Computed values

CaO2 (space group C2/c), gap: HSE06, wavelength: 589, thickness: 500 by r2SCAN with independent particles and HSE06's gap, at 589 nm -> refractive index n at 589 nm (below the direct band gap) 1.77, Δn at 589 nm (for hν < direct Eg) 0.205